Calculated properties

crystal	space group	case	functional	result
Mg₃CTe	Pm3̄m	(001) biaxial strain, ε = +2.4%	SevenNet-l3i5 (machine-learned potential)	energy relative to the unstrained cell 10.02 meV/atom; mean in-plane stress, positive in tension 3.558 GPa
In₂TaVO₈	Amm2	+1.2% axial strain in the [010] direction	PBEsol	energy relative to the unstrained cell 0.795 meV/atom; uniaxial stress, positive in tension 1.537 GPa
MgZn₂O₃	Cm	(010) biaxial strain, ε = +2%	rigid-ion Morse (force field)	energy relative to the unstrained cell 4.565 meV/atom; mean in-plane stress, positive in tension 3.255 GPa
WMoO6	-	sheet, -3% biaxial strain in its plane	SevenNet-l3i5 (machine-learned potential)	energy relative to the unstrained cell 27.63 meV/atom; mean in-plane stress, positive in tension -8.219 N/m
HfNF	F4̄3m	-3.6% axial strain in the [111] direction	PBE	energy relative to the unstrained cell 5.982 meV/atom; uniaxial stress, positive in tension -4.813 GPa
hcp Cd	P6₃/mmc	(101̄0) biaxial strain, ε = -1.5%	CHGNet 0.3.0 (machine-learned potential)	energy relative to the unstrained cell 0.518 meV/atom; mean in-plane stress, positive in tension -0.177 GPa
ordered Zr₀.₅Ti₀.₅O₂	Pmn2₁	+6.75% shear deformation between [100] and [010]	PBEsol	energy relative to the unstrained cell 5.072 meV/atom; shear stress 1.288 GPa
Zn2SSe	R3m	+1.6% uniaxial strain along [0001]	Stillinger-Weber (force field)	energy relative to the unstrained cell 1.889 meV/atom; uniaxial stress, positive in tension 1.779 GPa
orthorhombic MgGeN₂	-	(100) biaxial strain, ε = +1%	optB88-vdW	energy relative to the unstrained cell 2.080 meV/atom; mean in-plane stress, positive in tension 2.811 GPa
cubic GaSb	-	+1.5% biaxial (110) strain at constant perpendicular cell length	PBE	energy relative to the unstrained cell 4.124 meV/atom; mean in-plane stress, positive in tension 1.543 GPa
KAlTe₂	I4/mcm	(001) biaxial strain, ε = -1%	PBEsol	energy relative to the unstrained cell 0.934 meV/atom; mean in-plane stress, positive in tension -0.473 GPa
ordered HfS₁.₂Se₀.₈	P3m1	(0001) biaxial strain, ε = +1%	PBE+D3(BJ)	energy relative to the unstrained cell 1.773 meV/atom; mean in-plane stress, positive in tension 1.522 GPa
ordered AlP₀.₂₅As₀.₇₅	Pmm2	(001) biaxial strain, ε = -0.8%	GFN1-xTB (tight binding)	energy relative to the unstrained cell 0.737 meV/atom; mean in-plane stress, positive in tension -0.703 GPa
ordered MgSe₀.₂₅Te₀.₇₅	P3m1	(0001) biaxial strain, ε = +0.5%	PBE	energy relative to the unstrained cell 0.297 meV/atom; mean in-plane stress, positive in tension 0.306 GPa
SrPbTi₂O₆	Pmm2	(100) biaxial strain, ε = +2.4%	PBEsol	energy relative to the unstrained cell 7.921 meV/atom; mean in-plane stress, positive in tension 4.254 GPa
zinc-blende GaAs	F-43m	-1% biaxial strain in the (001) plane	GFN1-xTB (tight binding)	energy relative to the unstrained cell 1.267 meV/atom; mean in-plane stress, positive in tension -0.865 GPa